* ordered InSb0.75P0.25 (Cm), +2% uniaxial deformation along [001], cell otherwise fixed: SevenNet-l3i5 (machine-learned potential) (remark: without LO-TO splitting) top optical phonon 279 cm-1
* NiNbP2 (P6_3/mmc): GGA-PBEsol (remark: without LO-TO splitting) top optical phonon 363 cm-1
* InAl3O6 (R-3): PET-MAD-S 1.6 (machine-learned potential) (remark: without LO-TO splitting) top optical phonon 738 cm-1
* BaMg5P4 (P-3m1): GGA-PBEsol (remark: without LO-TO splitting) top optical phonon 343 cm-1
* Ti2WAl3 (Cmmm): GGA-PBEsol (remark: without LO-TO splitting) top optical phonon 339 cm-1
* Si5CGe4 (I-4m2): MACE-MPA-0 (machine-learned potential) (remark: without LO-TO splitting) top optical phonon 496 cm-1
* RbZn4P3 (R-3m): GGA-PBEsol (remark: without LO-TO splitting) top optical phonon 332 cm-1
* ReFe2Ni (P4/mmm), under 2.5 GPa pressure: GGA-PBEsol (remark: doubtful: it relaxed to a cell whose proportions differ from the given one's by over 8%; without LO-TO splitting) top optical phonon 265 cm-1
* Ag2GaBO4 (I-4), under biaxial strain of +0.75% in the (001) plane: GGA-PBEsol (remark: without LO-TO splitting) top optical phonon 853 cm-1
* Al3AsSb2 (P3m1): PET-MAD-S 1.6 (machine-learned potential) (remark: without LO-TO splitting) top optical phonon 356 cm-1
* ordered LiGaSe0.5Te1.5 (C2): GGA-PBEsol (remark: without LO-TO splitting) top optical phonon 345 cm-1
* Mg2Pb2SnS5 (R3m), under 2 GPa pressure: r²SCAN (remark: without LO-TO splitting) top optical phonon 335 cm-1
* ScZr3O (Pm-3m): MACE-MPA-0 (machine-learned potential) (remark: without LO-TO splitting) top optical phonon 375 cm-1
* AlPS2Se2 (C2): PET-OMAD-S+D3(BJ) (machine-learned potential) (remark: doubtful: it relaxed to a cell whose proportions differ from the given one's by over 8%; without LO-TO splitting) top optical phonon 526 cm-1
* Ti2TaMo3 (Cmmm), -1% [100] uniaxial strain: r²SCAN (remark: without LO-TO splitting) top optical phonon 255 cm-1
* VCo3Si4 (R3): PET-OMat-S (machine-learned potential) (remark: without LO-TO splitting) top optical phonon 446 cm-1